With r²SCAN+U+rVV10, we obtain for the C4H6MnO6(001) surface (No. 19) (terminated by H (out of H3O2), with H2O2 (out of H3O2) and MnO beneath) a local magnetic moment of the topmost Mn atoms of 4.06 μB.
Calculations on the (100) surface of Nb4FeSi (P4/mcc) (ending in half a plane of Si over Nb) with r2SCAN meta-GGA yield a local magnetic moment of the topmost Fe atoms of 1.55 μB.
With r2SCAN meta-GGA, we obtain for the SrCu2(BO3)2(001) surface (No. 121) (terminated by a half layer of Sr, with CuO beneath) a local magnetic moment of the topmost Cu atoms of 0.64 μB.
With r²SCAN+rVV10, we obtain for the BaFe2Se3(010) surface (No. 26) (Se-terminated, with Se and 2 Fe beneath) a local magnetic moment of the topmost Fe atoms of 3.21 μB.
With r2SCAN meta-GGA, we obtain for the L12 VPt3(100) surface (terminated by a half layer of Pt, with VPt beneath) a local magnetic moment of the topmost V atoms of 1.15 μB.
Calculations on the InMoO4(100) surface (No. 65) (O-terminated, with InMoO2 beneath) with r²SCAN+U yield a local magnetic moment of the topmost Mo atoms of 0.44 μB.
Calculations on the lacunar spinel AlV4S8(100) surface (No. 216) (terminated by 4 S, with 2 V beneath) with r2SCAN meta-GGA yield a local magnetic moment of the topmost V atoms of 0.80 μB.
With r2SCAN meta-GGA, we obtain for the NbMn2P12(001) surface (No. 15) (P-terminated, with Mn beneath) a local magnetic moment of the topmost Nb atoms of 0.67 μB.
Calculations on the CeCoIn5(112) surface (No. 123) (terminated by 2 In, with CeCoIn beneath) with r2SCAN meta-GGA yield a local magnetic moment of the topmost Ce atoms of 1.09 μB and a local magnetic moment of the topmost Co atoms of 1.58 μB.
Calculations on the PdAu2F8(10-1) surface (No. 14) (F-terminated, with AuF2 (out of AuF3), F (out of AuF3) and Pd beneath) with r2SCAN meta-GGA yield a local magnetic moment of the topmost Pd atoms of 0.00 μB.
Calculations on the Gd5In3O(102) surface (No. 140) (Gd-terminated, with In beneath) with r2SCAN meta-GGA yield a local magnetic moment of the topmost Gd atoms of 7.28 μB.
Calculations on the Fe7Sn8(10-1) surface (No. 10) (terminated by a half layer of Fe, with Sn beneath) with r2SCAN meta-GGA yield a local magnetic moment of the topmost Fe atoms of 2.92 μB.